Computed values

gaseous CoOI2, name: diiodooxocobalt by binary-encounter-Bethe (BEB) theory on Hartree-Fock orbitals with an ωB97M-V threshold (remark: not checked against measurements; its ionization threshold is unsure; Hartree-Fock's electronic state may differ from DFT's; a ground state's spin is unsure) → Maxwellian-averaged ionization rate coefficient at an electron temperature of 2 eV 5.1e-16 m³/s, Maxwellian-averaged ionization rate coefficient at an electron temperature of 3 eV 3.9e-15 m³/s, Maxwellian-averaged ionization rate coefficient at an electron temperature of 5 eV 2.3e-14 m³/s, Maxwellian-averaged ionization rate coefficient at an electron temperature of 10 eV 1.1e-13 m³/s
gaseous ZrF4(thf), name: tetrafluoro(tetrahydrofuran)zirconium by binary-encounter-Bethe (BEB) theory on Hartree-Fock orbitals with an ωB97M-V threshold (remark: not checked against measurements; Hartree-Fock's electronic state may differ from DFT's) → Maxwellian-averaged ionization rate coefficient at an electron temperature of 2 eV 8.4e-17 m³/s, Maxwellian-averaged ionization rate coefficient at an electron temperature of 3 eV 1.1e-15 m³/s, Maxwellian-averaged ionization rate coefficient at an electron temperature of 5 eV 1.1e-14 m³/s, Maxwellian-averaged ionization rate coefficient at an electron temperature of 10 eV 7.8e-14 m³/s